Computed values

O at an interstitial site in amorphous In-Ga oxide (In:Ga = 2:1 at. ratio), at a site where it rests at charge 0 as a peroxide ion, with O bonded to Ga at 2.03 Å, In at 2.17 Å, In at 2.58 Å, and O bonded to Ga at 2.13 Å, In at 2.23 Å, Fermi level at the conduction band minimum, against ½O2 by HSE06 (relaxed in HSE06) (remark: a learned potential made the glass; not checked against measurements, and a related check on crystals missed; one site in one model) -> E^f (q = 0) 0.70 eV, E^f (q = -1) 0.91 eV, E^f (q = -2) -0.31 eV
amorphous In-Ga-Zn oxide (In:Ga:Zn = 2:1:1), Ga atom (bonded to 5 O at 1.85 to 2.02 Å), defect-free, quenched sample 2 by r2SCAN with semicore states (remark: such values missed their lab check; a learned potential made the glass) -> C_Q (e²qQ/h) of ⁷¹Ga 8.6 MHz
CH3C(C)CH2 adsorbed on Al-terminated γ-TiAl(110) by rev-vdW-DF2 -> net atoms-in-molecules (AIM) charge of the adsorbate -2.01 e, work function shift on adsorption at 1 adsorbate per 1.37 nm² -0.29 eV, highest harmonic vibrational frequency of the adsorbate 3045 1/cm
dried amorphous SiO2, with strained, exposed Si and 1.4 free OH per nm², C atom (in C4H10O3P; bonded to 2 H and 2 C; C-C 1.52 to 1.53 Å) of reacted BuPO3H2 (split into C4H10O3P (on Si) and H (on O)), coverage 0.69 per nm² by r2SCAN+rVV10 (remark: one small patch, and a learned potential made the glass; the surface is metastable, as it has a lower form; other products may be lower) -> C–H bond length 1.10 Å, vertical distance above the highest heavy atom of the adsorbate-free surface 2.1 Å
0.25 ML O(fcc)/Ir(111)-(2×2), W atom (in Cl5W; bonded to 5 Cl, and to O of the surface) of reacted WCl6 (split into Cl5W (on Ir and O) and Cl (on Ir)), at a coverage of 0.98/nm² by PBEsol ΔSCF on r2SCAN+rVV10 geometries (remark: its lab check passed, but had no case like this; its calibration, in a metal, may not carry over; other products may be lower; less sure for a transition metal in a compound) -> W 4f7/2 binding energy (referenced to the Fermi level, calibrated to one measured line) 33.08 eV
isolated neutral Be–C atom pair, lowest electronic state found, classical scattering, repulsive part of the potential, vs. center-of-mass energy by scalar-relativistic CCSD(T) (remark: not checked against measurements) -> transport cross section at 100 eV 0.912 Å², transport cross section at 300 eV 0.386 Å², transport cross section at 1000 eV 0.130 Å², transport cross section at 3000 eV 0.0365 Å²
monoclinic indium gallium zinc oxide (InGaZnO4) [P2/m], gallium vacancy defect paired with indium-site tungsten (Vac_{Ga}–W_{In}), cation-ordered supercell, global-minimum configuration found per charge state by r2SCAN meta-GGA (remark: the supercell may bias an open shell's anisotropy; not checked against measurements) -> lowest of the three principal elastic dipole components, charge +2, Fermi level pinned to the VBM (positive = lattice dilation) -2.4 eV, second-largest principal value of the elastic dipole tensor Pij at q = +2 with the Fermi level at the valence band edge (positive sign for expansion) 1.7 eV, largest principal value of the elastic dipole tensor in charge state +2 with the Fermi level at the VBM (positive for lattice expansion) 4.9 eV
adsorbed iridium cluster of 6 atoms on clean IrO2(110), lowest-energy geometry found, no chemical reaction with the support by r2SCAN+rVV10 (remark: this method missed its lab check; may include a change of the surface itself; the thin slab distorts) -> −E_form per atom of the adsorbed cluster, relative to isolated adatoms (positive = stable) 1.65 eV, energy required to detach a single atom from the cluster onto the bare surface as an isolated adatom 1.34 eV
sublimation Ti2(C6H12O2)2(dmae)4(s) → Ti2(C6H12O2)2(dmae)4(g) (C6H12O2 has SMILES CC(C)([O-])C(C)(C)[O-]), molecular solid, space group: P-1, formula units per primitive cell: 1 by r2SCAN-D4//rev-vdW-DF2 (remark: the same calculation in rev-vdW-DF2 missed its lab check on differences between like compounds) -> E_sub (no ZPE or thermal corrections) 157.0 kJ/mol, molar enthalpy of sublimation at T = 298 K, taken as the electronic sublimation energy minus 2RT 152.0 kJ/mol, D4 contribution to ΔE_sub (static) 113.2 kJ/mol
a Si dangling bond (backed by three N) near the interface of Si3N4 on the polar faces of GaN, 5.1 Å into the amorphous Si3N4 from interface 2, the N face, (000-1), of GaN against Si3N4, total charge 0, reaction: Si-H + HF → Si-F + H2 by HSE06 hybrid DFT (remark: one path at one site in one model; not checked against measurements) -> forward activation energy 1.75 eV, reverse activation energy 0.75 eV, ΔE_rxn 1.00 eV
F at the Σ3 (112)[1-10] symmetric tilt grain boundary in fcc Rh, substituting for Rh 0.6 Å from the boundary plane, one solute atom per 0.71 nm² by r2SCAN meta-GGA (remark: this method missed its lab check) -> segregation energy relative to a substitutional site in bulk Rh (negative = favorable segregation) -0.69 eV
amorphous-phase Si4O5N2, one Ne atom, at rest in the deepest energy well of a single cell, centered 2.79 Å from the closest atom of the undisturbed matrix, with a closest contact of 2.82 Å between Ne and O by r2SCAN+rVV10 (remark: a learned potential made the glass) -> Bader topological charge of Ne -0.02 e, largest shift in position of a host atom 0.03 Å, glass strain energy 0.00 eV
gaseous RuO3F, name: fluorotrioxoruthenium by ωB97M-V//ωB97X-D3(BJ) -> O 2p contribution to the orbital occupied by the extra electron at the optimized anion geometry 55 %, Ru 4d contribution to the orbital occupied by the extra electron at the optimized anion geometry 40 %, root-mean-square radius of the excess electron's orbital at the optimized anion geometry 1.5 Å
isolated neutral Cl–Fe atom pair, head-on impact, CM-frame energies, lowest electronic state obtained by scalar-relativistic r2SCAN (remark: not checked against measurements) -> internuclear separation at closest approach for E = 1000 eV 0.475 Å, internuclear separation at closest approach for E = 3000 eV 0.3183 Å
Si-H bond cleavage in Si(GeH3)(SiH3)(OH)-H (a cluster model of SiGe) by F⁻ in aqueous solution, with 3 extra explicit water molecules and 1 M etchant, via an associative route by LC-ωPBE-D3(BJ)/SMD//B3LYP-D4 (remark: this method missed its lab check) -> Gibbs free energy of association of the separated reactants into the reactant complex at 25 °C 25.0 kJ/mol, Gibbs energy of activation Δ‡G for TS1 measured from the isolated reactants (formation of the Si-F bond, 25 °C) 52.2 kJ/mol, ΔG of the first intermediate (adduct) vs. separated reactants at 25 °C 37.0 kJ/mol, ΔG of the second intermediate vs. separated reactants (bond broken, new group bound to the center, 25 °C) 95.0 kJ/mol, G(TS3, 2 H transfers) − ΣG(isolated reactants) at 25 °C 92.2 kJ/mol, relative Gibbs energy of the post-reaction complex (25 °C, separated reactants as zero) -30.3 kJ/mol
L12 Rh3V, (110)-oriented single crystal, current direction [001], completely diffuse boundary scattering at the surfaces by r2SCAN + a Boltzmann size-effect model (remark: not checked against measurements; its bulk resistivity comes from a calculation that missed its lab check) -> film resistivity ρ at t = 5 nm, T = 295 K 19.2 μΩ·cm, film resistivity ρ at t = 10 nm, T = 295 K 15.0 μΩ·cm, film resistivity ρ at t = 20 nm, T = 295 K 12.6 μΩ·cm
amorphous HfO2 with 6.7 F per nm², ligand transfer F* + Al(CH3)3 → CH3* + AlF(CH3)2, which hands CH3 to a top Hf atom (originally bonded to 5 F and 1 O), 1.19 nm² cell by transition-state theory on ωB97M-V//r2SCAN+rVV10 (remark: r2SCAN+rVV10 missed its lab check on barriers; a higher saddle may lie on the way; a lower path may exist; one patch of a glass that a learned potential made; the products lie above the transition state; the surface is metastable, as it has a lower form) -> lg(r/s⁻¹) per free surface site at 250 °C, starting from the gas at a pressure of 1 Torr 4.5, lg(r/s⁻¹) per free surface site at 350 °C, starting from the gas at a pressure of 1 Torr 3.5, lg(k/s⁻¹) at 150 °C, reactant already adsorbed 6.1, lg(k/s⁻¹) at 250 °C, reactant already adsorbed 7.2, lg(k/s⁻¹) at 350 °C, reactant already adsorbed 7.9
Hf0.5Zr0.5O2 with the monoclinic P21/c structure, Yb acceptors on 18.8% of the cation sublattice, O-site vacancies (4.69%) providing charge compensation, fully relaxed, single Hf13Zr13Yb6O61 SQS by HSE06 on r2SCAN+rVV10 geometries (remark: not checked against measurements; the polar phase is strongly distorted; the monoclinic phase is strongly distorted; 4f levels left out) -> offset of the highest occupied level from that of the polar Pca2_1 phase, aligned at the anions -0.01 eV, CBM relative to the polar Pca21 phase's CBM, anion-aligned 0.33 eV
Si(100)-(2×1) passivated with one Cl per dimer atom (two per dimer), etch step (*Ge)SiCl3 + *Ge-Cl → *Ge-*Ge + SiCl4(g) (SiCl4 leaving, with a neighbour's Cl; once the site has reacted with 2 Cl2; Ge in place of three of the site's Si neighbours), 1.18 nm² surface cell by rev-vdW-DF2//r2SCAN+rVV10 (remark: not checked against measurements; includes the strain of a crowded layer) -> reaction energy to separated products at the most favorable site found -1.52 eV
Si dangling bond (backed by three C) with added F near the interface of nitrided SiO2 on the polar faces of 4H-SiC, 0.7 Å into the 4H-SiC from interface 1, the Si face, (0001), of 4H-SiC against nitrided SiO2 by HSE06 hybrid DFT (remark: one site in one model) -> spin-only total magnetic moment of the supercell, charge state 0 0.00 μB, shortest interatomic distance from the F atom to a bonded neighbour, Si, charge state 0 1.597 Å, net atomic charge on the F atom from IAO population analysis, charge state 0 -0.53 e
electron-impact cracking of RuCl2Br gas to RuCl2⁺ + Br + 2e⁻ by ωB97M-V//ωB97X-D3(BJ) (remark: not checked against measurements) -> minimum energy thermochemically required for the reaction at 0 K 11.52 eV
gas-phase dissociative electron attachment e⁻ + Me2O → OCH3 + CH3⁻, parent molecule: dimethyl ether by r2SCAN-D4//ωB97X-D3(BJ) (remark: not checked against measurements) -> minimum energy thermochemically required for the reaction at 0 K 3.27 eV
FSG dielectric (SiOF) with [F] = 7 at.% (Si36F8O68), reaction Si-F + H2 → Si-H + HF of one molecule with one Si-F bond, single representative site, d(Si–F) = 1.59 Å, attacked Si coordination: 1 F + 3 O, leaving F coordination: 1 Si by transition-state theory on r2SCAN+rVV10 (remark: not checked against measurements; the glass is a bond-switching model; no tunnelling or back reaction) -> base-10 logarithm of the ZPE-inclusive rate prefactor in s⁻¹ at 25 °C 9.7, log10 of the rate constant in s⁻¹ from the pre-reaction complex at 400 °C -10.3, reaction rate per bond at 400 °C in equilibrium with a gas reservoir at 1 bar (log10 of the value in s⁻¹) -12.9, base-10 logarithm of the ZPE-inclusive rate prefactor in s⁻¹ at 400 °C 9.7, log10 of the rate constant in s⁻¹ from the pre-reaction complex at 900 °C -1.9, reaction rate per bond at 900 °C in equilibrium with a gas reservoir at 1 bar (log10 of the value in s⁻¹) -4.5
gas-phase dissociation AlMe3(SMe2) → AlMe2(SMe2) + CH3 by r2SCAN-D4//ωB97X-D3(BJ) (remark: not checked against measurements) -> BDE(0 K) 3.28 eV
β-Si3N4(0001) with 6.0 NH2 and 6.0 NH per nm², band of the antisymmetric N-H stretch of NH2 bonded to Hf and Si (mixed with the N-H stretch of weakly hydrogen-bonded NH bonded to two Si; one mode per cell) at the reacting site after the step N-H* + Hf(NMe2)4 → N-Hf(NMe2)3* + HNMe2, 1.5 nm² cell by r2SCAN+rVV10 (remark: not checked against measurements; the product may have lower forms) -> absolute IR intensity A per cell (E-field perpendicular to the surface) 4.8 km/mol
4H-carborundum, nitrogen interstitial paired with a carbon self-interstitial (N_{i}–C_{i}), 4H polytype, charge +1, Cs symmetry, local vibrational mode: the 5th highest of 5, in a phonon gap by r2SCAN meta-GGA -> mode kinetic energy fraction on the defect N 0.40, fractional contribution to the mode kinetic energy from a Si atom in the neighbourhood of the defect 0.19, squared amplitude of the normalised mass-weighted eigenvector on a Si atom 1.82 Å from the defect N, larger of 2 such values 0.04, kinetic energy fraction of the mode localized on the smaller contributor of the 2 Si neighbors at 1.82 Å from the defect N 0.03, mode KE fraction on one Si (1.71 Å from defect C) 0.02, angle of the mode eigenvector to the crystallographic c axis at the defect's nitrogen atom 31 degrees
t-Hf0.5Zr0.5O2 (space group P42/nmc) with 3.12% Mg on cation sites, 1.56% compensating V_O and 3.12% uncompensated V_O, each per O site, fully relaxed, single Zr16Hf15MgO61 SQS by r2SCAN meta-GGA (remark: not checked against measurements; the tetragonal cell is distorted, and is tetragonal only on average) -> short lattice constant of the pseudocubic cell 5.080 Å, median of the three pseudocubic lattice parameters 5.091 Å, long-axis lattice parameter of the pseudocubic cell 5.173 Å
pristine bixbyite Y2O3(111) surface, top Y atom (originally bonded to 5 O), 1.94 nm² surface cell by r2SCAN+rVV10 -> Bader charge on Y 2.19 e, length of the shortest bond between Y and a surface atom 2.18 Å
dissociative electron attachment to gas-phase FeCl3 yielding FeCl2⁻ + Cl by B2GP-PLYP-D3(BJ)//ωB97X-D3(BJ) (remark: not checked against measurements; spin-contaminated) -> minimum energy thermochemically required for the reaction at 0 K 0.23 eV
gas-phase dissociation CoCl2(NCMe)⁺ → CoCl2⁺ + MeCN, NCMe: acetonitrile by ωB97M-V//ωB97X-D3(BJ) (remark: not checked against measurements) -> E_diss at 0 K 2.64 eV
amorphous TiO2 surface with an OH density of 4.1 nm⁻², Mo(CO)6 adsorbed, 1.46 nm² supercell by transition-state theory on HSE06-D3(BJ)//r2SCAN+rVV10 (remark: not checked against measurements; one patch of a glass that a learned potential made) -> Arrhenius activation energy of molecular desorption at 250 °C 0.82 eV, log10 of the rate coefficient for molecular desorption in s⁻¹ at 150 °C 7.1, log10 of the rate coefficient for molecular desorption in s⁻¹ at 250 °C 9.0, log10 of the rate coefficient for molecular desorption in s⁻¹ at 350 °C 10.2, log10 of the rate coefficient for molecular desorption in s⁻¹ at 450 °C 11.1
dissociation of adsorbed Ti(NH3)F4 into adsorbed Ti(NH2)F4 and H on the N/Ti-terminated TiN(100) surface by harmonic transition-state theory on RPBE//rev-vdW-DF2 -> log10(kf/s⁻¹) at 200 °C -3.7, log10(kf/s⁻¹) at 300 °C -1.0, log10(kf/s⁻¹) at 400 °C 0.8, log10 kb (s⁻¹ per site, unit coverages) at 300 °C 3.4